DFT results

Formula	Space group	System	Functional	Remark	Result
Cs<sub>2</sub>U<sub>2</sub>O<sub>7</sub>	C2/m	neutral O vacancy defect (Vac<sub>O</sub>) (4-fold site), 33-site supercell	r²SCAN	-	total spin moment m<sub>s</sub> of the cell 2 μB; largest atomic spin magnetic moment 1.119 μB
YClBr<sub>2</sub>	C2/m	atomically thin sheet, thickness 1 layer	PET-OMat-S+D3(BJ) (machine-learned potential)	-	E<sub>f</sub> -2.28 eV/atom
Ca<sub>2</sub>O<sub>2</sub>Cl<sub>3</sub>	C2/m	(010) facet, film 6.0 angstroms in thickness	r²SCAN	-	density of states within about 0.2 eV of the Fermi energy 0.632 states/eV per atom
CsHSe	P2<sub>1</sub>/m	(110) facet, film 10.8 angstroms in thickness	N12-SX	-	computed band gap 3.54 eV
Hf<sub>3</sub>Zr<sub>2</sub>VN<sub>6</sub>	P4mm	neutral Hf vacancy defect (Va<sub>Hf</sub>) (site 3 of 3), 48-site supercell	r²SCAN	not the ground state; doubtful	density of states within about 0.4 eV of the Fermi energy 0.311 states/eV per atom; spin polarization near E<sub>F</sub> 26.60 %; total spin moment m<sub>s</sub> of the cell 8.759 μB; largest atomic spin magnetic moment 1.902 μB
Mg2ZnCdSSe3	Cm	-	r²SCAN	-	unit-cell edge length a 15.26 Å; unit-cell parameter b 4.134 Å; lattice parameter c 14.38 Å; ρ 4.108 g cm⁻³; average distance from each atom to its closest neighbor 2.478 Å; β angle of the conventional unit cell 118.0 degrees
CoAgCu<sub>3</sub>	R3m	neutral Cu vacancy defect (Vac<sub>Cu</sub>) (next to 3 Ag and 9 Cu), 35-site supercell	vdW-DF2	-	density of states within about 0.4 eV of the Fermi energy 0.604 states/eV per atom; spin polarization near E<sub>F</sub> -47.47 %; total spin moment m<sub>s</sub> of the cell 9.948 μB; largest atomic spin magnetic moment 1.502 μB
InGaAlN<sub>3</sub>	P6<sub>3</sub>mc	neutral N vacancy defect (Vac<sub>N</sub>) (next to 1 Ga and 3 In), 48-site supercell, all Δμ = 0 relative to the elemental phases	HSE06	doubtful: it includes the strain energy of another functional's geometry	E<sub>f</sub> 1.71 eV
Zr<sub>2</sub>N<sub>2</sub>Te	P6<sub>3</sub>/mmc	-	PET-OMAD-S (machine-learned potential)	-	V/N 16.3 A^3/atom
stannite-type Cu<sub>2</sub>ZnGeSe<sub>4</sub>	-	Pb-for-Zn substitution (Pb<sub>Zn</sub>), substituted fraction x = 1/4	HSE06	-	computed ε(lowest unoccupied) − ε(highest occupied) 0.157 eV
LaAlGe<sub>2</sub>	-	slab cut parallel to the (001) plane, ≈7-Å-thick layer, indices in the ordered crystal's lattice basis	PBEsol	-	density of states within about 0.2 eV of the Fermi energy 0.354 states/eV per atom
Mn<sub>4</sub>FeNi<sub>5</sub>	C2/m	-	LDA	-	total magnetic moment per atom 2.02 μB per atom
ordered Cd<sub>0.8</sub>Zn<sub>0.2</sub>Se<sub>0.2</sub>Te<sub>0.8</sub>	Cm	(010) facet, film 8.9 angstroms in thickness	r²SCAN+D4	-	ionization potential 5.62 eV
YNiZn<sub>3</sub>	P2<sub>1</sub>/m	(010) facet, film 8.0 angstroms in thickness	SevenNet-l3i5 (machine-learned potential)	-	E<sub>surf</sub> 0.92 J m-2
Rb2CuBr3	Pnma	neutral Br vacancy (site 2 of 3), 48-atom cell, from the pure elements	MACE-MPA-0 (machine-learned potential)	doubtful: the cell, or its vacuum, may be too small for this result	E<sub>f</sub> 2.37 eV
CoGa5	I4/mcm	Al substituting for Ga (2-fold site), 1 in 20	r²SCAN	-	density of states within about 0.4 eV of the Fermi energy 0.331 states/eV per atom
epsilon-Fe2N-type W<sub>2</sub>C	-	Na-for-W substitution (Na<sub>W</sub>), substituted fraction x = 1/18	r²SCAN	-	unit-cell edge length a 5.222 Å; lattice parameter c 4.784 Å; average distance from the dopant site to its 3 nearest neighbors 2.225 Å; volume change per atom 0.796 %
MnFe<sub>3</sub>PtNi<sub>3</sub>	P4mm	(110) facet, film 5.5 angstroms in thickness	r²SCAN	-	total magnetic moment per atom 1.98 μB per atom
HfTiInN	P-3m1	(10-10) surface, 8.2 Å film	optB88-vdW	-	density of states within about 0.2 eV of the Fermi energy 0.846 states/eV per atom
ordered GeS<sub>0.25</sub>Se<sub>0.25</sub>Te<sub>0.5</sub>	R3m	neutral interstitial O atom (O<sub>i</sub>), 32-site supercell, all Δμ = 0 relative to the elemental phases	HSE06	doubtful: it includes the strain energy of another functional's geometry	E<sub>f</sub> -0.35 eV
Ti2AlC MAX phase	P63/mmc	Sb substituting for Al, 1 in 8	PBEsol	-	substitution energy -0.70 eV
Ni<sub>8</sub>CrIn<sub>7</sub>	I4/mmm	two solute atoms near each other	r²SCAN	-	minimum distance between the two chromium atoms 3.199 Å
In<sub>2</sub>SnTeO<sub>8</sub>	Cmmm	-	mTASK	-	conduction-band effective mass 0.25 m₀
GeSb2S4	R3m	-	rev-vdW-DF2	-	computed ε(lowest unoccupied) − ε(highest occupied) 0.186 eV